First-principles data

r²SCAN molecular dynamics gives a recoiling O atom in HfO2 (monoclinic baddeleyite structure, axes a < b < c, β = 99°, bonded to 3 Hf, 192-atom cell at 0 K) (remark: this method missed its lab check in oxides) a mean TDE (threshold displacement energy) for any persistent damage, from 6 random directions of 43.3 eV, a minimum Ed over 12 tried directions, any surviving damage of 21.6 eV, an average Ed for Frenkel-pair formation, not necessarily of the PKA, over 6 random directions of 43.3 eV and a minimum Ed for Frenkel-pair formation over 12 recoil directions, any atom displaced of 21.6 eV.